r²SCAN predicts that cubic K<sub>2</sub>RuBr<sub>6</sub> (potassium ruthenium bromide) (Fm-3m, No. 225) has a density of states within about 0.4 eV of the Fermi level of 0.407 states/eV per atom, a spin polarisation near the Fermi level of -99.44 % and a largest spin moment on one atom of 1.455 μB. r²SCAN gives a N<sub>C</sub> center in rhombohedral Ti<sub>2</sub>RhC (titanium rhodium carbide) (R-3m, No. 166) (1-in-7 replacement) a density of states within about 0.4 eV of the Fermi level of 0.613 states/eV per atom. HSE predicts that Co2PdAu5Ni6 (C2) (remark: doubtful: the cells may be in different spin or electronic states, so their differences needn't come from the stated change) has a density of states within about 0.4 eV of the Fermi level of 0.252 states/eV per atom and a spin polarisation near the Fermi level of -17.74 %. LDA predicts that hexagonal Nb<sub>2</sub>V<sub>3</sub>Fe intermetallic (P6<sub>3</sub>/mmc, No. 194) has a density of states within about 0.4 eV of the Fermi level of 1.041 states/eV per atom.